| Compound | System | Method | Remark | Free energy of adsorption with harmonic vibrational contributions at 200 °C and 10 Pa [eV] | Free energy of adsorption with harmonic vibrational contributions at 300 °C and 10 Pa [eV] | Free energy of adsorption with harmonic vibrational contributions at 400 °C and 10 Pa [eV] |
|---|---|---|---|---|---|---|
| AlH(CH₃)₂ adsorbed on the Al/Sc termination of Al₃Sc(111) | - | optB88-vdW//rev-vdW-DF2 | the same calculation in rev-vdW-DF2 missed its lab check on binding energies; some starts fell apart, so it may be short-lived | -0.28 | -0.01 | 0.25 |
| Al(CH₃)₂F on the (111) surface of rhodium | - | RPBE//rev-vdW-DF2 | the same calculation in rev-vdW-DF2 missed its lab check on binding energies; some starts fell apart, so it may be short-lived | 0.63 | 0.90 | 1.16 |
| HCHO/NiSi₂(111) (Si-terminated) | - | rev-vdW-DF2 | this method missed its lab check on binding energies | -0.16 | 0.10 | 0.35 |
| CH3NCCH2 adsorbed on Si-terminated CoSi2(111) | - | optB88-vdW//rev-vdW-DF2 | the same calculation in rev-vdW-DF2 missed its lab check on binding energies | -0.83 | -0.54 | -0.25 |
| CH₂CO on the (101̄1) surface of ruthenium | - | rev-vdW-DF2 | this method missed its lab check on binding energies | -1.18 | -0.90 | -0.62 |
| C₆H₆ on the (321) surface of molybdenum | - | optB88-vdW//rev-vdW-DF2 | the same calculation in rev-vdW-DF2 missed its lab check on binding energies | -1.08 | -0.82 | -0.57 |
| AlH₃(N(CH₃)₃) adsorbed on Al-terminated Al₃Ta(110) | - | RPBE//rev-vdW-DF2 | the same calculation in rev-vdW-DF2 missed its lab check on binding energies | 0.59 | 0.87 | 1.14 |
| SiI₂ adsorbed on Si-terminated IrSi(011) (axes b < a < c) | - | optB88-vdW//rev-vdW-DF2 | the same calculation in rev-vdW-DF2 missed its lab check on binding energies | -1.87 | -1.59 | -1.32 |
| CH₃OH adsorbate on (021)-oriented C49 TiSi₂ terminated by its Si plane (lattice constants a < c < b) | - | r2SCAN+rVV10//rev-vdW-DF2 | the same calculation in rev-vdW-DF2 missed its lab check on binding energies | 0.59 | 0.82 | 1.04 |
| W((CH3)3CN)2(N(CH3)2)2 adsorbed on W(110) | - | optB88-vdW//rev-vdW-DF2 | the same calculation in rev-vdW-DF2 missed its lab check on binding energies | -2.76 | -2.36 | -1.96 |
| MoO₂Cl₂/Mo₅Si₃(110) (Si-terminated) | - | optB88-vdW//rev-vdW-DF2 | the same calculation in rev-vdW-DF2 missed its lab check on binding energies | -1.05 | -0.75 | -0.45 |
| AlH₂(acetylacetonate) adsorbed on Al/Co-terminated CoAl(110) | acac: acetylacetonate | RPBE//rev-vdW-DF2 | the same calculation in rev-vdW-DF2 missed its lab check on binding energies; some starts fell apart, so it may be short-lived | -1.13 | -0.85 | -0.58 |
| HCl on CsCl-structured RuSi(110), mixed Ru/Si termination | - | optB88-vdW//rev-vdW-DF2 | the same calculation in rev-vdW-DF2 missed its lab check on binding energies | 0.73 | 0.93 | 1.12 |
| SiCl₂ bound to the silicon-terminated (101̄1) face of hexagonal-phase MoSi₂ | - | optB88-vdW//rev-vdW-DF2 | the same calculation in rev-vdW-DF2 missed its lab check on binding energies; some starts fell apart, so it may be short-lived | -1.05 | -0.79 | -0.53 |
| Mo((CH3)3CN)2(N(CH3)2)2 adsorbed on Mo/N-terminated β-Mo2N(001) | - | optB88-vdW//rev-vdW-DF2 | the same calculation in rev-vdW-DF2 missed its lab check on binding energies | -3.57 | -3.15 | -2.73 |
| AlH2(Me-amd) adsorbed on Al-terminated RuAl(100) | Me-amd: N,N'-dimethylacetamidinate | optB88-vdW//rev-vdW-DF2 | the same calculation in rev-vdW-DF2 missed its lab check on binding energies | -0.89 | -0.57 | -0.24 |
| Ti(N(CH3)2)3Cp adsorbed on Al-terminated γ-TiAl(110) | - | optB88-vdW//rev-vdW-DF2 | the same calculation in rev-vdW-DF2 missed its lab check on binding energies | 0.46 | 0.79 | 1.11 |
| C₆H₆ on the (0001) surface of cobalt | - | optB88-vdW//rev-vdW-DF2 | the same calculation in rev-vdW-DF2 missed its lab check on binding energies | -0.27 | -0.03 | 0.22 |
| atomic F on the mixed Al/Ir-terminated IrAl(110) surface | - | rev-vdW-DF2 | this method missed its lab check on binding energies | -3.55 | -3.35 | -3.15 |
| AlH2Cp adsorbed on Al-terminated θ-CuAl2(001) | - | optB88-vdW//rev-vdW-DF2 | the same calculation in rev-vdW-DF2 missed its lab check on binding energies | -0.43 | -0.16 | 0.11 |
| CO₂ on the (211) surface of iridium | - | r2SCAN+rVV10//rev-vdW-DF2 | the same calculation in rev-vdW-DF2 missed its lab check on binding energies | 0.31 | 0.54 | 0.76 |
| CH₃CH₂CHCH₂ adsorbed on Si-terminated PtSi(011) (axes b < a < c) | - | RPBE//rev-vdW-DF2 | the same calculation in rev-vdW-DF2 missed its lab check on binding energies | 0.42 | 0.70 | 0.98 |
| AlI adsorbed on the Al/Ni termination of NiAl(110) | - | r2SCAN+rVV10//rev-vdW-DF2 | the same calculation in rev-vdW-DF2 missed its lab check on binding energies | -1.71 | -1.47 | -1.22 |
| CH₃F/Mo₃Si(110) (Si-terminated) | - | r2SCAN+rVV10//rev-vdW-DF2 | the same calculation in rev-vdW-DF2 missed its lab check on binding energies | 0.67 | 0.87 | 1.07 |
| SiI₄ on Si-terminated tetragonal WSi₂(112) | - | optB88-vdW//rev-vdW-DF2 | the same calculation in rev-vdW-DF2 missed its lab check on binding energies; a pose with a barely broken bond is lower; some starts fell apart, so it may be short-lived | 0.39 | 0.65 | 0.91 |
| CH₄ adsorbate on Ni-terminated δ-Ni₂Si(100) (lattice axes b < a < c) | - | optB88-vdW//rev-vdW-DF2 | the same calculation in rev-vdW-DF2 missed its lab check on binding energies | 0.65 | 0.82 | 1.00 |
| SiCl₃N(C(CH₃)(NCH(CH₃)₂))(CH(CH₃)₂)(ads) on NiSi(111) with Ni/Si surface termination | - | r2SCAN+rVV10//rev-vdW-DF2 | the same calculation in rev-vdW-DF2 missed its lab check on binding energies; a lower, chelated state may have been missed | 0.34 | 0.67 | 0.99 |
| Al(C2H5)2Cl adsorbed on Al-terminated Al3Ti(110) | - | optB88-vdW//rev-vdW-DF2 | the same calculation in rev-vdW-DF2 missed its lab check on binding energies; some starts fell apart, so it may be short-lived | 0.06 | 0.33 | 0.60 |
| adsorbed Al(N(CH₃)₂)Cl₂ on the mixed Al–Rh-terminated (110) facet of RhAl | - | optB88-vdW//rev-vdW-DF2 | the same calculation in rev-vdW-DF2 missed its lab check on binding energies | -0.99 | -0.71 | -0.43 |
| CH3Cl adsorbed on Sc/Si-terminated ScSi(010) (axes c < a < b) | - | rev-vdW-DF2 | this method missed its lab check on binding energies; the program warned about an electronic state | 0.45 | 0.65 | 0.86 |
| HF on the (111) surface of copper | - | optB88-vdW//rev-vdW-DF2 | the same calculation in rev-vdW-DF2 missed its lab check on binding energies | 0.70 | 0.88 | 1.05 |